First-principles data

Calculations on Cs₂PdO₂ [Immm, no. 71] with MACE-MPA-0 (machine-learned potential) yield a lowest optical phonon frequency at Γ (imaginary shown as negative) of 17.68 cm^-1. Calculations on InSc₃O₆ [Cm, no. 8] with SevenNet-0 (machine-learned potential) yield a lowest optical phonon frequency at Γ (imaginary shown as negative) of 64.69 cm^-1. With DFT-r2SCAN, we obtain for C₄H₁₂I₄N₂ [P1̄, no. 2] (8 GPa) a lowest optical phonon frequency at Γ (imaginary shown as negative) of 56.23 cm^-1, a mean clamped-ion dielectric constant of 5.328 and a long-wavelength refractive index n∞ averaged over polarisation directions of 2.308. Calculations on Pt₂CuAl₄ [I4/mmm, no. 139] with DFT-PBEsol yield a lowest optical phonon frequency at Γ (imaginary shown as negative) of 59.56 cm^-1. With PET-OMat-S (machine-learned potential), we obtain for CsHgScCl₆ [P312, no. 149] a lowest optical phonon frequency at Γ (imaginary shown as negative) of 33.42 cm^-1. With PET-OMAD-S (machine-learned potential), we obtain for YZnIn [C2/m, no. 12] a lowest optical phonon frequency at Γ (imaginary shown as negative) of 52.10 cm^-1. With MACE-MPA-0 (machine-learned potential), we obtain for Mg₂GeSiO₆ [Cc, no. 9] a lowest optical phonon frequency at Γ (imaginary shown as negative) of 129.9 cm^-1. Calculations on La₃ScPt₄ [P4/mmm, no. 123] with DFT-PBEsol yield a lowest optical phonon frequency at Γ (imaginary shown as negative) of 25.57 cm^-1. With DFT-PBEsol, we obtain for BaScTe₂F [P4/mmm, no. 123] a lowest optical phonon frequency at Γ (imaginary shown as negative) of 44.02 cm^-1. Calculations on BeCd₃S₂Te₂ [R3m, no. 160] with DFT-r2SCAN yield a lowest optical phonon frequency at Γ (imaginary shown as negative) of 23.75 cm^-1. With Stillinger-Weber (force field), we obtain for Cd₄Hg₂SeTe₅ [Cm, no. 8] a lowest optical phonon frequency at Γ (imaginary shown as negative) of 42.92 cm^-1. Calculations on NiSnPd₃Al [P6̄m2, no. 187] with PET-OMat-S (machine-learned potential) yield a lowest optical phonon frequency at Γ (imaginary shown as negative) of -36.25 cm^-1. Calculations on Tl₃NaS₂ [P4̄m2, no. 115] with PET-OMat-S (machine-learned potential) yield a lowest optical phonon frequency at Γ (imaginary shown as negative) of -43.27 cm^-1. With PET-MAD-S 1.6 (machine-learned potential), we obtain for SrPbW₂S₈ [I4̄, no. 82] a lowest optical phonon frequency at Γ (imaginary shown as negative) of 29.54 cm^-1. With rev-vdW-DF2, we obtain for LiSbS [P2₁/m, no. 11] a lowest optical phonon frequency at Γ (imaginary shown as negative) of 40.43 cm^-1. Calculations on Cd6S2SeTe3 [P3m1] with PET-OMat-S (machine-learned potential) yield a lowest optical phonon frequency at Γ (imaginary shown as negative) of 17.82 cm^-1. Calculations on Fe₂Pt₂Ni₃ [Cmmm, no. 65] with MACE-MPA-0 (machine-learned potential) yield a lowest optical phonon frequency at Γ (imaginary shown as negative) of -64.96 cm^-1. Calculations on CrFe₂Si₃ [Cmmm, no. 65] with DFT (LDA) (remark: doubtful: it relaxed to a cell whose proportions differ from the given one's by over 8%) yield a lowest optical phonon frequency at Γ (imaginary shown as negative) of -137.4 cm^-1. With N12, we obtain for Li₂RhGa [F4̄3m, no. 216] a lowest optical phonon frequency at Γ (imaginary shown as negative) of 196.6 cm^-1. With DFT-PBEsol, we obtain for La₂GaTe [Cmcm, no. 63] a lowest optical phonon frequency at Γ (imaginary shown as negative) of 34.12 cm^-1. Calculations on wurtzite zinc polonide with DFT (LDA) yield a lowest optical phonon frequency at Γ (imaginary shown as negative) of 15.79 cm^-1. Calculations on Ag₄CaBi₂ [C2/m, no. 12] with PET-MAD-S 1.6 (machine-learned potential) yield a lowest optical phonon frequency at Γ (imaginary shown as negative) of 32.95 cm^-1. With PET-OMat-S (machine-learned potential), we obtain for VMoNi12In2 [I4/mmm] a lowest optical phonon frequency at Γ (imaginary shown as negative) of 85.55 cm^-1. Calculations on rorisite (CaFCl) with DFT-HSE06 yield a lowest optical phonon frequency at Γ (imaginary shown as negative) of 131.8 cm^-1. With PET-OMat-S (machine-learned potential), we obtain for Hf₂Ir₃Ni₄ [C2/m, no. 12] a lowest optical phonon frequency at Γ (imaginary shown as negative) of -74.30 cm^-1. With MACE-MPA-0 (machine-learned potential), we obtain for CoPdPt₆Ni₆ [Cm, no. 8] a lowest optical phonon frequency at Γ (imaginary shown as negative) of 41.20 cm^-1. Calculations on TiNbMo5 [Fmm2] with MACE-MPA-0 (machine-learned potential) yield a lowest optical phonon frequency at Γ (imaginary shown as negative) of 55.81 cm^-1. Calculations on CaMg₆La [P6̄m2, no. 187] with PBEsol+U yield a lowest optical phonon frequency at Γ (imaginary shown as negative) of 52.40 cm^-1. With DFT-PBEsol, we obtain for Pd8Li [I4/mmm] a lowest optical phonon frequency at Γ (imaginary shown as negative) of 120.3 cm^-1. Calculations on MnFeCoNi [I-4m2] with MEAM (force field) yield a lowest optical phonon frequency at Γ (imaginary shown as negative) of 180.9 cm^-1. Calculations on C₁₀H₁₈Br₂N₄S₂Sn [P1̄, no. 2] (3 GPa) with r²SCAN+D3(BJ) (remark: doubtful: the cells may differ in a second way, such as a distortion that only some of them made, so their differences needn't come from the stated change) yield a lowest optical phonon frequency at Γ (imaginary shown as negative) of 53.91 cm^-1. Calculations on CrPtF₆ [P3̄1c, no. 163] with MACE-MPA-0 (machine-learned potential) yield a lowest optical phonon frequency at Γ (imaginary shown as negative) of -194.5 cm^-1.